First-principles data

With a learned potential, Reuss's bound at 300 K, on a structure that the potential relaxed and DFT didn't, we obtain for orthorhombic scandium monogermanide (#63) a MLIP-predicted bulk modulus (Reuss average) at 300 K of 94.2 GPa.
With a learned potential, Reuss's bound at 300 K, on a structure that the potential relaxed and DFT didn't, we obtain for TiGeO4 (Cmmm) a MLIP-predicted bulk modulus (Reuss average) at 300 K of 234.3 GPa.
With a learned potential, Reuss's bound at 300 K, on a structure that the potential relaxed and DFT didn't, we obtain for tetragonal Pt5HgP (#123) a MLIP-predicted bulk modulus (Reuss average) at 300 K of 222.4 GPa.
Calculations on MgZr2O5 (Cmcm) with a learned potential, Reuss's bound at 300 K, on a structure that the potential relaxed and DFT didn't yield a MLIP-predicted bulk modulus (Reuss average) at 300 K of 151.9 GPa.
Calculations on rhombohedral NaZr4Se8 (#166) with a learned potential, Reuss's bound at 300 K, on a structure that the potential relaxed and DFT didn't yield a MLIP-predicted bulk modulus (Reuss average) at 300 K of 17.8 GPa.
Calculations on orthorhombic Zn2VO4 (#74) with a learned potential, Reuss's bound at 300 K, on a structure that the potential relaxed and DFT didn't yield a MLIP-predicted bulk modulus (Reuss average) at 300 K of 175.4 GPa.
Calculations on NbO (Pm-3m) with a learned potential, Reuss's bound at 300 K, on a structure that the potential relaxed and DFT didn't yield a MLIP-predicted bulk modulus (Reuss average) at 300 K of 261.0 GPa.
With a learned potential, Reuss's bound at 300 K, on a structure that the potential relaxed and DFT didn't, we obtain for orthorhombic BaMn2O(PO4)2 (#62) a MLIP-predicted bulk modulus (Reuss average) at 300 K of 90.9 GPa.